Computed values

[RPBE ΔSCF on r²SCAN+rVV10 geometries] pristine Cu(111), O atom (bonded to H and O) of intact adsorbed H2O2, adsorbate coverage of 1.14 per nm² (remark: at best metastable, as a reacted form is lower): O 1s binding energy (referenced to the Fermi level, calibrated to one measured line) = 531.96 eV
[r²SCAN molecular dynamics] bare α-Al2O3(0001), recoil ejection of O from the surface, kick 25° from the outward normal at a random open azimuth to the O atom, which has 3 O-Al bonds to the surface and lies 0.14 Å below the highest atom, 1.37 nm² cell at 0 K, one trajectory after a recoil of 14.09 eV: vertical rise Δz of O at 44.97 fs = 3.53 Å, vertical rise Δz of O at 55.71 fs = 4.01 Å, vertical rise Δz of O at 69.5 fs = 4.51 Å, vertical rise Δz of O at 86.57 fs = 5.04 Å
[LAK on r²SCAN geometries] amorphous InGaZnO4 of low density (5.24 g/cm³), Zn atom (bonded to 4 O at 1.95 to 2.00 Å), defect-free, quenched sample 2 (remark: such values missed their lab check; a learned potential made the glass): ⁶⁷Zn NMR quadrupolar coupling parameter C_Q = -8.9 MHz
[r²SCAN+rVV10//rev-vdW-DF2] the reaction Al(C2H5)(Cp)* → Al(Cp)* + C2H5* on Al-terminated Al3Ta(110) (remark: the same calculation in rev-vdW-DF2 missed its lab check; no saddle was found on the path; the top lies below the separated reactants or products): energy barrier of the proposed pathway from the adsorbed reactant = 0.18 eV